DFT results

Compound  Symmetry  Theory  Remark  Heat of formation [eV per atom]
Zr$_3$MoAu$_2$  P4/mmm, #123  LDA  doubtful: it includes the strain energy of another functional's geometry  -0.40
BiSAt  P2$_1$/m, #11  LDA  -  -0.44
ordered Cd$_{0.6}$Zn$_{0.4}$Te  R3m, #160  r²SCAN  -  -0.55
ZrGeO$_4$  I4$_1$/amd, #141  PBEsol  -  -2.66
MgIn$_2$Se$_3$S  P1, #1  r²SCAN  -  -0.95
Cs3RbTe2  P-4m2  PET-OMat-S (machine-learned potential)  -  -1.04
YNi$_3$Mn$_2$  P6/mmm, #191  HSE06  -  -0.30
LiSeS7  Cm  HSE06+D3(BJ)  -  -0.17
Ba4O3  P-43m  r²SCAN+D3(BJ)  -  -2.30
Ca$_2$AuO$_2$Br  R$\bar{3}$m, #166  r²SCAN  -  -2.28
ZrNb$_3$S$_8$  P$\bar{3}$m1, #164  rev-vdW-DF2  doubtful: it includes the strain energy of another functional's geometry  -1.29
ordered V$_2$In$_{0.5}$Ga$_{0.5}$  C2/m, #12  r²SCAN  -  -0.10
Li2AgPSe2S2  Fmm2  SevenNet-0 (machine-learned potential)  -  -0.62
Cs$_2$AgPbF$_6$  Fm$\bar{3}$m, #225  TM  -  -2.29
Nb$_4$Mo$_3$Pt  Pmmm, #47  HSE06  -  -0.29
stannite Cu$_2$HgGeS$_4$  -  LDA  doubtful: it includes the strain energy of another functional's geometry  -0.40
AgAuBr$_3$Cl  Cc, #9  HSE06+D3(BJ)  -  -0.44
Sr$_4$HfGe$_3$O$_{12}$  P$\bar{1}$, #2  MACE-MPA-0 (machine-learned potential)  -  -2.67
Na$_2$PdO$_3$  C2/m, #12  LDA  -  -1.43
Zr2NbN  P63/mmc  HSE06  -  -0.81
In2AlGaN3As  Cm  PET-MAD-S 1.6 (machine-learned potential)  -  -0.32
HfPtAgCu  I$\bar{4}$m2, #119  PBEsol  -  -0.42
NaBaSb  F$\bar{4}$3m, #216  PBEsol  -  -0.79
CdBiS$_2$I  C2/m, #12  HSE06  -  -0.56
PbNb$_2$GaSb$_2$  P$\bar{4}$m2, #115  mBEEF  -  -0.17
ZrVCo  Imma, #74  MS1  -  -0.25
Pt5Zn  P4/mmm  PET-OMat-S (machine-learned potential)  -  -0.20
LiCdSeCl  R3m  PET-OMAD-S (machine-learned potential)  -  -1.11
SrRh$_2$Sb$_2$  P3$_2$21, #154  PET-MAD-S 1.6 (machine-learned potential)  -  -0.67
Rb$_2$TiF$_4$Cl$_2$  C2/m, #12  r²SCAN+D3(BJ)  doubtful: it includes the strain energy of another functional's geometry  -3.07
BeCu$_2$GeTe$_3$Se  P1, #1  r²SCAN+D3(BJ)  -  -0.23
BeOsGe  I4mm, #107  RPA@r²SCAN  -  -0.21